RhSnF7 in Pnna by r2SCAN → crystallographic density D_x 4.51 g/cm^3, cohesion energy 3.87 eV atom⁻¹
Pt2Al3 in P-3m1 by r2SCAN → crystallographic density D_x 9.84 g/cm^3, E_hull (compound itself excluded from the hull) -58 meV per atom, cohesion energy 5.51 eV atom⁻¹, total DOS at the Fermi energy 0.17 per eV per atom; vs measured: Pt2Al3 (phase not stated): density 9.862 g/cm³ (phase stable below 1794 K, X-ray)
Ca3Al2Hf2SiO12 in I-42d by r2SCAN → crystallographic density D_x 5.20 g/cm^3, E_hull (compound itself excluded from the hull) -17 meV per atom, cohesion energy 6.75 eV atom⁻¹
Co2GaB2 in Immm by r2SCAN → crystallographic density D_x 7.27 g/cm^3, E_hull (compound itself excluded from the hull) 63 meV per atom, cohesion energy 5.11 eV atom⁻¹, total DOS at the Fermi energy 0.25 per eV per atom
La3AsSe3 in R3c by r2SCAN → crystallographic density D_x 6.37 g/cm^3, E_hull (compound itself excluded from the hull) -13 meV per atom, cohesion energy 5.39 eV atom⁻¹
KGaGe4Se10 in I-4 by r²SCAN+rVV10 → crystallographic density D_x 3.53 g/cm^3, E_hull (compound itself excluded from the hull) 62 meV per atom, cohesion energy 3.41 eV atom⁻¹
ZrTaO3F3 in Pnma by r2SCAN → crystallographic density D_x 4.86 g/cm^3, E_hull (compound itself excluded from the hull) 15 meV per atom, cohesion energy 6.69 eV atom⁻¹
Ni24Ru3OsZn4 in Cmmm by r2SCAN → crystallographic density D_x 10.09 g/cm^3, E_hull (compound itself excluded from the hull) 58 meV per atom, cohesion energy 4.52 eV atom⁻¹, total DOS at the Fermi energy 0.80 per eV per atom